reaction of YCl₃ with SiHCl₃ to form Y(SiCl₃)Cl₂ and HCl in the gas phase | collision-limit rate theory on ωB97M-V//ωB97X-D3(BJ) (remark: not checked against measurements; no saddle was found, and the real rate may be far lower; a species has a lower isomer; an atom bridges the metal and another atom in the product) | decadic logarithm of an upper limit on the probability that a collision results in reaction at 100 °C in the high-pressure limit: -21.0 | decadic logarithm of an upper limit on the probability that a collision results in reaction at 200 °C in the high-pressure limit: -16.6 | decadic logarithm of an upper limit on the probability that a collision results in reaction at 300 °C in the high-pressure limit: -13.8 | decadic logarithm of an upper limit on the probability that a collision results in reaction at 400 °C in the high-pressure limit: -11.9
restructured C54 TiSi₂(001) with 15.3 F nm⁻² adsorbed on the initially bare surface, reaction 1/2 F2(g) → F(surface), simulation cell with a 1.57 nm² cross-section parallel to the surface | RPBE//r2SCAN+rVV10 (remark: not checked against measurements; a rebuilt layer, which a real surface needn't reach) | mean energy change of the reaction on going from zero to this coverage: -3.78 eV | average reaction energy from 11.5 per nm² to this coverage: -3.62 eV